PET-MAD-S 1.6 (machine-learned potential) gives LaOH [Fddd] an atomic volume of 17.3 Å³ per atom.